formula	symmetry	system	method	result
(010) orthorhombic ordered Hf<sub>0.5</sub>Ti<sub>0.5</sub>Si<sub>2</sub> surface	Amm2	5.4 Å thick film	DFT (r2SCAN)	density of states within about 0.2 eV of the Fermi level 0.780 states/eV per atom
(110) zinc blende Si<sub>0.5</sub>Ge<sub>0.5</sub> surface	-	5.9 Å film with H-terminated surfaces	PBE0@PBE	ionization energy 5.4 eV
tetragonal PbTi<sub>2</sub>SnO<sub>6</sub>	P4mm	-	rSCAN	calculated widest gap near the Fermi level 1.113 eV; calculated gap between filled and empty levels 1.113 eV
calcite-type GaBO3	R-3c	Zn substituting for B, 1 in 8	hybrid DFT (HSE06)	calculated widest gap near the Fermi level 4.438 eV; calculated gap between filled and empty levels 0.000 eV; net spin moment of the cell 1 μB; largest spin moment on one atom 0.214 μB